low-density amorphous InGaZnO4 (5.53 g/cm³), O atom (bonded to 2 In and 2 Zn; 2.81 Å from the defect) at an O vacancy holding one H (charge -1; as H on metal; the missing O was bonded to 1 Ga and 2 Zn; nearest metals Ga at 1.8 Å, Zn at 2.1 Å, Zn at 2.6 Å, In at 2.9 Å and Ga at 3.1 Å)
functional: HSE06 on r2SCAN geometries
remark: such values missed their lab check; a learned potential made the glass; the structure isn't a minimum in HSE06; it may ionize in a larger cell; metals trap two of the electrons, and in HSE06 such forms are almost never as stable as charge +1; includes a lasting rearrangement of the glass
oxygen-17 quadrupolar coupling C_Q: -2.12 MHz